Within BEEF-vdW, As₂In₆P₄SbSn in C2 (close pair) (remark: doubtful: it includes the strain energy of another functional's geometry) is found to have an interaction energy of the pair (negative for attraction) of -0.036 eV.
A two-dimensional crystal of manganese disulfide in R3̄m (4 layers) was studied in vdW-DF2, where its work function equals 6.19 eV.
Within MS-PBEl, an O₅RbSr₂Ta(100) slab in Immm (8.0 Å film) (remark: doubtful: it includes the strain energy of another functional's geometry) is found to have a surface energy of 0.65 J/m2.
A Fe dopant on a Co site in Co₂Hf₃Rh in P4/mmm (1 in 8) was studied in AM05 (remark: doubtful), where its net spin moment of the cell equals 3.457 μB and its largest spin moment on one atom equals 0.748 μB.
Within PBEsol, a GaLa₆Sb₂(101̄0) slab in P6̄2m (7.4 Å film) is found to have a work function of 2.83 eV.
Within HSE06, a Cu₂MnZn₆(001) slab in C2/m (11.3 Å film) (remark: not the ground state) is found to have a magnetic moment of 0.45 μB/atom.
Within r2SCAN, the (110) surface of Ir2Co3 in I4/mmm (5.6 Å film) is found to have a magnetic moment of 1.42 μB/atom.
Within PBEsol, NiPtTe₁₀ in C2/m is found to have a bulk modulus of 43 GPa.
A (010)-oriented slab of copper indium sulfide (about 8 Å thick (on the ordered crystal's own axes), with Te for the outermost S) was studied in PBEsol, where its electron affinity equals 4.21 eV.
The (010) surface of Ba2Au6AgZn in C2/m (10.3 Å film) was studied in LDA, where its work function equals 4.13 eV.
Within PBEsol, ordered HfSb₀.₂₅As₀.₂₅P₀.₅ in P6̄m2 is found to have a formation energy of -1.16 eV/atom.
A neutral Pd vacancy defect (site 1 of 4) in CuIn₂Pd₉ in P4/mmm (24-atom cell, from the pure elements) was studied in PBEsol, where its formation energy equals 1.29 eV.